Simulation summary

* SbOCl (P21/c, no. 14): the Bethe-Salpeter equation (on r2SCAN's bands) lowest singlet exciton binding energy from the Bethe–Salpeter equation 0.428 eV, E(first bright exciton) − E(S_1) 0.000 meV, energy spacing from the lowest singlet exciton (S_1) to the first nondark one 0.000 meV, total oscillator strength of the lowest bright exciton 3.60 per nm³, oscillator strength of the first bright exciton along its strongest polarization direction 10.8 per nm³
* CsRbSnClF3 (Pnma, no. 62): the Bethe-Salpeter equation (on r2SCAN's bands) lowest singlet exciton binding energy from the Bethe–Salpeter equation 1.172 eV, E(first bright exciton) − E(S_1) 2 meV, energy spacing from the lowest singlet exciton (S_1) to the first nondark one 2 meV, total oscillator strength of the lowest bright exciton 1.63 per nm³, oscillator strength of the first bright exciton along its strongest polarization direction 4.9 per nm³, singlet–triplet energy gap ΔE_ST 563.9 meV
* Li6Mg5In4Cl20 (P21/c): the Bethe-Salpeter equation (on r2SCAN's bands) lowest singlet exciton binding energy from the Bethe–Salpeter equation 0.483 eV, E(first bright exciton) − E(S_1) 0.000 meV, energy spacing from the lowest singlet exciton (S_1) to the first nondark one 0.000 meV
* NaBH4 (P42/nmc), gap: G0W0: the Bethe-Salpeter equation (on r2SCAN's bands) lowest singlet exciton binding energy from the Bethe–Salpeter equation 1.370 eV, E(first bright exciton) − E(S_1) 232 meV, energy spacing from the lowest singlet exciton (S_1) to the first nondark one 232 meV, total oscillator strength of the lowest bright exciton 13.82 per nm³, oscillator strength of the first bright exciton along its strongest polarization direction 20.7 per nm³, singlet–triplet energy gap ΔE_ST 432.7 meV
* NaGaOSe (P-62m, no. 189): the Bethe-Salpeter equation (on r2SCAN's bands) lowest singlet exciton binding energy from the Bethe–Salpeter equation 0.498 eV, E(first bright exciton) − E(S_1) 0.000 meV, energy spacing from the lowest singlet exciton (S_1) to the first nondark one 0.000 meV, total oscillator strength of the lowest bright exciton 2.93 per nm³, oscillator strength of the first bright exciton along its strongest polarization direction 8.8 per nm³
* alpha-ZrNCl (Pmmn, no. 59), gap: G0W0: the Bethe-Salpeter equation (on r2SCAN's bands) lowest singlet exciton binding energy from the Bethe–Salpeter equation 0.381 eV, E(first bright exciton) − E(S_1) 0.000 meV, total oscillator strength of the lowest bright exciton 0.63 per nm³, singlet–triplet energy gap ΔE_ST 22.0 meV
* CeSiO4 (I41/amd): the Bethe-Salpeter equation (on r2SCAN's bands) lowest singlet exciton binding energy from the Bethe–Salpeter equation 0.800 eV, E(first bright exciton) − E(S_1) 0.000 meV, total oscillator strength of the lowest bright exciton 1.35 per nm³, oscillator strength of the first bright exciton along its strongest polarization direction 2.0 per nm³, singlet–triplet energy gap ΔE_ST 60.5 meV
* Mg2Zn2Nb2O9 (P-3c1, no. 165), gap: G0W0: the Bethe-Salpeter equation (on r2SCAN's bands) lowest singlet exciton binding energy from the Bethe–Salpeter equation 0.431 eV, E(first bright exciton) − E(S_1) 0.000 meV, energy spacing from the lowest singlet exciton (S_1) to the first nondark one 0.000 meV, total oscillator strength of the lowest bright exciton 0.56 per nm³, oscillator strength of the first bright exciton along its strongest polarization direction 0.8 per nm³, singlet–triplet energy gap ΔE_ST 74.6 meV
* NaBa3S3Cl (R3m, no. 160): the Bethe-Salpeter equation (on r2SCAN's bands) lowest singlet exciton binding energy from the Bethe–Salpeter equation 0.465 eV, E(first bright exciton) − E(S_1) 5 meV, total oscillator strength of the lowest bright exciton 0.18 per nm³, oscillator strength of the first bright exciton along its strongest polarization direction 0.3 per nm³, singlet–triplet energy gap ΔE_ST 41.2 meV
* K2Ge2Si2O7 (P-3m1): the Bethe-Salpeter equation (on r2SCAN's bands) lowest singlet exciton binding energy from the Bethe–Salpeter equation 0.955 eV, E(first bright exciton) − E(S_1) 0.000 meV, energy spacing from the lowest singlet exciton (S_1) to the first nondark one 0.000 meV, total oscillator strength of the lowest bright exciton 7.78 per nm³, oscillator strength of the first bright exciton along its strongest polarization direction 11.7 per nm³, singlet–triplet energy gap ΔE_ST 890.2 meV
* Hg2TaOF5 (P1, no. 1): the Bethe-Salpeter equation (on r2SCAN's bands) lowest singlet exciton binding energy from the Bethe–Salpeter equation 0.900 eV, E(first bright exciton) − E(S_1) 0.000 meV, energy spacing from the lowest singlet exciton (S_1) to the first nondark one 0.000 meV, total oscillator strength of the lowest bright exciton 4.51 per nm³, oscillator strength of the first bright exciton along its strongest polarization direction 13.5 per nm³, singlet–triplet energy gap ΔE_ST 799.2 meV
* MgTiF6 (Fm-3m, no. 225), gap: HSE06: the Bethe-Salpeter equation (on r2SCAN's bands) lowest singlet exciton binding energy from the Bethe–Salpeter equation 3.699 eV, E(first bright exciton) − E(S_1) 1214 meV, total oscillator strength of the lowest bright exciton 4.15 per nm³, oscillator strength of the first bright exciton along its strongest polarization direction 4.1 per nm³, singlet–triplet energy gap ΔE_ST 271.4 meV
* monoclinic Ag2CO3: the Bethe-Salpeter equation (on r2SCAN's bands) lowest singlet exciton binding energy from the Bethe–Salpeter equation 0.454 eV, energy spacing from the lowest singlet exciton (S_1) to the first nondark one 0.000 meV, singlet–triplet energy gap ΔE_ST 384.8 meV
* Cs2B4O7 (Fdd2, no. 43), gap: G0W0: the Bethe-Salpeter equation (on r2SCAN's bands) lowest singlet exciton binding energy from the Bethe–Salpeter equation 0.991 eV, E(first bright exciton) − E(S_1) 0.000 meV, energy spacing from the lowest singlet exciton (S_1) to the first nondark one 0.000 meV, total oscillator strength of the lowest bright exciton 0.18 per nm³, oscillator strength of the first bright exciton along its strongest polarization direction 0.6 per nm³, singlet–triplet energy gap ΔE_ST 64.9 meV
* LiCaH3 (Pm-3m, no. 221), gap: G0W0: the Bethe-Salpeter equation (on r2SCAN's bands) lowest singlet exciton binding energy from the Bethe–Salpeter equation 0.181 eV, splitting between the lowest singlet exciton and the first bright exciton 0.000 meV
* CsBrF6 (R-3, no. 148): the Bethe-Salpeter equation (on r2SCAN's bands) lowest singlet exciton binding energy from the Bethe–Salpeter equation 2.535 eV, E(first bright exciton) − E(S_1) 0.000 meV, total oscillator strength of the lowest bright exciton 1.09 per nm³, oscillator strength of the first bright exciton along its strongest polarization direction 1.6 per nm³, singlet–triplet energy gap ΔE_ST 1781.7 meV